| formula | space group | functional | remark | ω_max(Γ) [1/cm] |
|---|---|---|---|---|
| SrGa₂O₄ | No. 4 | MACE-MPA-0 (machine-learned potential) | without LO-TO splitting | 715 |
| ordered Ba₀.₅Sr₀.₅PdGa | No. 164 | MACE-MPA-0 (machine-learned potential) | without LO-TO splitting | 165 |